Calculated properties

Within SevenNet-l3i5 (machine-learned potential), trigonal CoPd₂Si₆ in P3̄m1 (remark: doubtful: it relaxed to a cell whose proportions differ from the given one's by over 8%) is found to have an incompressibility of 129 GPa.
Within PET-OMat-S (machine-learned potential), tetragonal CdHgZn₂Te₄ in I4̄ is found to have an incompressibility of 38 GPa.
Within DFT-LDA, cubic P₂O₃ in Fd3̄m is found to have an incompressibility of 11 GPa.
Experiment gives Ni (Fm-3m) a bulk modulus of 186 GPa (isothermal). Within r²SCAN, Ni in Fm-3m is found to have an incompressibility of 216 GPa.